crystal	space group	system	method	remark	result	observed
ordered Ge$_{0.75}$Sn$_{0.25}$	P$\bar{6}$m2, #187	-	r²SCAN	doubtful; metallic, and in good metals electrons carry most of the heat; the lattice part leaves out scattering by electrons, so may be too high	lattice thermal conductivity along the c axis at 300 K 16.72 W/(m K)	-
Ca$_2$SnTe$_3$	P$\bar{3}$m1, #164	-	rev-vdW-DF2	-	lowest optical phonon at the zone centre (negative if imaginary) 56.42 cm⁻¹	-
MgBeZn$_2$Te$_4$	P3m1, #156	-	SevenNet-0 (machine-learned potential)	-	formation energy -0.54 eV per atom	-
BaSrHgAs$_2$	Cmc2$_1$, #36	-	HSE	-	calculated smallest direct gap 0.689 eV; hole mass (harmonic mean over directions) 0.230 m_e	-
ScFe$_2$In	Fm$\bar{3}$m, #225	-	SevenNet-0 (machine-learned potential)	-	volume 15.6 Å³ per atom	-
spinel zinc gallate	Fd$\bar{3}$m, #227	-	SevenNet-0+D3(BJ) (machine-learned potential)	-	lowest optical phonon at the zone centre (negative if imaginary) 114.8 cm⁻¹	-
α-boron suboxide	-	at 4 GPa	GGA-PBEsol	without LO-TO splitting	highest zone-center phonon 1177 cm⁻¹	-
Au$_2$CdSnSeSTe$_2$	Cm, #8	-	HSE	-	calculated smallest direct gap 0.588 eV	-
barium cyanamide (BaCN$_2$)	R$\bar{3}$m, #166	-1% (0001) biaxial strain	HSE	-	calculated band gap 4.12 eV	-
Sn$_2$Cd$_3$SeTe$_4$	R$\bar{3}$m, #166	-	DFT-LDA	doubtful	density of states within about 0.2 eV of the Fermi level 0.254 states/eV per atom	-
NbCuCo4	F-43m	-	HSEsol	-	calculated band gap 0.00 eV	-
Mo$_3$GeSi$_2$	P4/mmm, #123	lattice fixed to that of Ru$_3$GeSi$_2$	r²SCAN	-	density of states within about 0.2 eV of the Fermi level 0.899 states/eV per atom; Drude plasma energy (mean over directions) 7.478 eV; Drude plasma energy (in the basal plane) 7.735 eV; Drude plasma energy (along c) 6.936 eV; resistivity times mean free path, ρλ (mean over directions) 5.051 10⁻¹⁶ Ω m²; resistivity times mean free path, ρλ (in the basal plane) 4.636 10⁻¹⁶ Ω m²	-
Y$_4$CNO$_2$	I4/mmm, #139	-	r²SCAN	-	density 5.853 g/cm³; mean distance to the nearest neighbour 2.432 Å; lattice constant a 4.909 Å; lattice constant c 9.739 Å; mean distance from the Y site to its 6 nearest neighbours 2.448 Å	-
SnSiS4	I-4	on the lattice of GeSiS4	revPBE0	-	calculated smallest direct gap 4.084 eV	-
Cd$_4$HgZnTe$_6$	P3m1, #156	-	GGA-PBEsol	-	lowest optical phonon at the zone centre (negative if imaginary) 16.86 cm⁻¹	-
RbCs$_2$TeH	P4/mmm, #123	-	DD-r2SCANH	-	calculated smallest direct gap 3.738 eV	-
Sc4As3S	Cmmm	+2% biaxial strain in the (001) plane, other dimensions held	HSE	-	density of states within about 0.2 eV of the Fermi level 0.216 states/eV per atom; energy relative to the unstrained cell 10.96 meV/atom; mean in-plane stress, positive in tension 4.251 GPa	-
Li$_2$CdPbO$_4$	I$\bar{4}$2m, #121	-	CAM-B3LYP+SOC	-	calculated smallest direct gap 4.924 eV	-
τ-manganese aluminum	-	under biaxial strain of -2.4% in the (110) plane, other dimensions fixed	GGA-PBEsol	-	density of states within about 0.2 eV of the Fermi level 0.545 states/eV per atom; mean Fermi velocity 4.622 10⁵ m/s; spin polarisation near the Fermi level -38.78 %; largest spin moment on one atom 2.189 μB; energy relative to the unstrained cell 15.97 meV/atom; mean in-plane stress, positive in tension -8.534 GPa	unstrained MnAl (τ, P4/mmm): ordered moment 1.94 μB (for Mn)
V$_5$Co	Cmmm, #65	-	GGA-PBEsol	-	density of states within about 0.2 eV of the Fermi level 0.992 states/eV per atom; shear modulus (Hill average) 64.10 GPa; Young's modulus (Hill average) 174.9 GPa; Poisson's ratio (Hill average) 0.364; longitudinal speed of sound in a polycrystal 6.526 km/s; transverse speed of sound in a polycrystal 3.015 km/s	-
ordered Sc$_{0.75}$In$_{0.25}$N	Cmmm, #65	-	GGA-PBEsol	-	calculated band gap 0.71 eV	-
YZrIr$_2$Al	I$\bar{4}$m2, #119	+1.2% [001] uniaxial strain	r²SCAN	-	lowest optical phonon at the zone centre (negative if imaginary) 85.81 cm⁻¹	-
Y$_2$CN$_2$O$_2$	P$\bar{3}$m1, #164	-	r²SCAN	-	lowest optical phonon at the zone centre (negative if imaginary) 121.0 cm⁻¹; mean lattice thermal conductivity at 300 K 9.635 W/(m K); lattice thermal conductivity across the c axis at 300 K 11.04 W/(m K); mean lattice thermal conductivity at 300 K with a single isotope of each element 9.638 W/(m K)	-
C3BrN	P21/m	-	PBEsol+D3	-	bulk modulus 23 GPa	-